Simulation summary

- amorphous Si3N4 with 4.3 F and 4.3 NH per nm², reaction Ru(tmm)(CO)3 → RuC7H6O3* (in which the surface's Si-N bond parts; Ru(tmm)(CO)3 = tricarbonyl(trimethylenemethane)ruthenium), 1.16 nm² cell: r2SCAN+rVV10 (remark: its edge-sharing tetrahedra may be unusually reactive; one patch of a glass that a learned potential made; the slab has a lower form) O–Si bond length of the newly formed bond in the product 1.65 Å, C–N bond length of the newly formed bond in the product 1.34 Å